First-principles data

NaBaAgSnSe4 (I-4), (100) surface, 14.8 Å film | DFT-PBEsol | IP: 5.33 eV